First-principles data

- YFeNiSi2 [I-4m2]: r²SCAN largest sphere-integrated spin magnetic moment 1.89 μ_B
- Ca$_{3}$Ag$_{5}$ [P-62m]: r²SCAN hyperbolic spectral bandwidth Δ(ħω) 0.00 eV, interband ε$_{2}$ averaged over 800–2500 nm 26
- FeGeOS [P212121]: r²SCAN average Bader volume of Fe 12.8 Å^3, average Bader volume of Ge 16.8 Å^3, average Bader volume of O 14.5 Å^3, average Bader volume of S 27.4 Å^3
- YbBiO4 [P2/c]: r²SCAN hole mass along an axis tilted 12° from [10−1] 2.7 mₑ, hole mass along an axis tilted 10° from [101] 4.6 mₑ, m$_{h}$* (∥ b) 47 mₑ
- Zr$_{3}$Au$_{2}$Al$_{4}$ [C2/m]: r²SCAN Re ε$_{r}$ at 633 nm wavelength 2.1, dielectric loss factor ε″ at 633 nm wavelength 20
- Sr4GaAs4 [P42/nmc]: r²SCAN+rVV10 unsigned quadrupole coupling constant (QCC) of Ga 3.33 MHz, highest Ga NQR frequency 1.66 MHz, electric field gradient (EFG) V$_{zz}$ at arsenic nuclei 13.3 ×10²¹ V/m², arsenic electric field gradient (EFG) asymmetry parameter 0.21, unsigned quadrupole coupling constant (QCC) of As 99.7 MHz, highest As NQR frequency 50.2 MHz
- Rb2KScF6 [P21/c]: r²SCAN distance between the nearest scandium and fluorine atoms 2.02 angstrom, distance between the nearest potassium and fluorine atoms 2.56 angstrom, distance between the nearest rubidium and fluorine atoms 2.83 angstrom
- Hf$_{3}$Zn [Pm-3m]: r²SCAN Re ε$_{r}$ at 633 nm wavelength -8.2, dielectric loss factor ε″ at 633 nm wavelength 26
- MgIr$_{2}$Al [P4/mmm]: r²SCAN lightness (L*) 73, color coordinate a* -2, CIELAB yellow-blue coordinate b* -1, chroma (C*$_{ab}$) 3
- Sr$_{2}$YNpO$_{6}$ [P2$_{1}$/c]: r²SCAN energy above the convex hull 0.0 meV per atom, cohesive energy E$_{c}$ 6.37 eV/atom, ρ 6.51 g/cm3, E$_{form}$ (SOC) -3.480 eV/atom
- WMoCo2P4 [P-6m2]: r²SCAN imaginary part of the interband dielectric function at 0.5 eV 3.7, imaginary part of the interband dielectric function at 0.75 eV 9.4, imaginary part of the interband dielectric function at 1 eV 21, imaginary part of the interband dielectric function at 1.25 eV 21, imaginary part of the interband dielectric function at 1.5 eV 23, imaginary part of the interband dielectric function at 2 eV 19
- LaHfSb [I4/mmm]: r²SCAN+rVV10 La-site μ$_{spin}$ magnitude (incl. SOC) 0.20 μ_B
- NpO(AsO4) [C2/c]: r²SCAN largest sphere-integrated spin magnetic moment 1.80 μ_B, total energy of the lowest non-AM ordering minus that of the lowest AM ordering -1.1 meV per magnetic atom
- Ca$_{4}$Al$_{2}$N [I4$_{1}$/amd]: r²SCAN mean net atomic charge of Ca from Bader analysis 1.31 e, mean net atomic charge of Al from Bader analysis -1.59 e, mean net atomic charge of N from Bader analysis -2.07 e
- Ni$_{5}$Ga$_{3}$ [Pbam]: r²SCAN distance between the nearest nickel and gallium atoms 2.39 angstrom
- Ag$_{2}$ZnSiS$_{4}$ [Pmn2$_{1}$]: r²SCAN mean energy of the filled sulfur 3p states measured from the valence band edge -3.36 eV
- CsNa(NO$_{3}$)$_{2}$ [C2/c]: r²SCAN electron effective mass m* 5.30 mₑ
- BaIr$_{3}$Ga$_{2}$ [P6/mmm]: r²SCAN computed bandgap energy 0.00 eV
- Ti$_{10}$Al$_{3}$Sb$_{3}$ [P-62m]: r²SCAN spectral reflectance R(λ) at 450 nm 42 %, spectral reflectance R(λ) at 550 nm 53 %, spectral reflectance R(λ) at 633 nm 58 %, spectral reflectance R(λ) at 650 nm 59 %
- Ru$_{2}$TiGa [P4/mmm]: r²SCAN unscreened free-carrier plasma energy ħω_p 4.98 eV, lowest principal unscreened plasma frequency 4.42 eV, lowest plasmon excitation energy 13.28 eV, total solar absorptance of an opaque surface 46 %, visible transmittance T$_{vis}$ at a film thickness of 10 nm 14 %, hyperbolic spectral bandwidth Δ(ħω) 0.00 eV
- C$_{14}$H$_{14}$Cl$_{2}$N$_{2}$O$_{4}$Pt [C2/c]: r²SCAN+rVV10 C 2p orbital occupancy per atom 2.7, mean energy of the filled carbon 2p states measured from the valence band edge -5.53 eV, O 2p orbital occupancy per atom 4.4, mean energy of the filled oxygen 2p states measured from the valence band edge -4.16 eV, Cl 3p orbital occupancy per atom 5.5, mean energy of the filled chlorine 3p states measured from the valence band edge -1.66 eV
- NaBa$_{3}$Y$_{3}$Si$_{6}$O$_{20}$ [Ama2]: r²SCAN with spin–orbit coupling valence-band spin splitting 1 meV, conduction-electron spin splitting 0.00 meV
- Na$_{2}$Fe$_{2}$OSe$_{2}$ [I4/mmm]: r²SCAN Fe 3d orbital occupancy per atom 6.4, mean energy of the filled iron 3d states measured from the valence band edge -3.08 eV, O 2p orbital occupancy per atom 5.2, mean energy of the filled oxygen 2p states measured from the valence band edge -5.39 eV, Se 4p orbital occupancy per atom 5.1, mean energy of the filled selenium 4p states measured from the valence band edge -2.94 eV
- SrMg$_{3}$Cu [Pm-3m]: r²SCAN unscreened free-carrier plasma energy ħω_p 4.49 eV, lowest plasmon excitation energy 9.99 eV, −ε$_{1}$/ε$_{2}$ at 633 nm 0.19, total solar absorptance of an opaque surface 40 %, visible transmittance T$_{vis}$ at a film thickness of 10 nm 23 %, interband ε$_{2}$ averaged over 800–2500 nm 18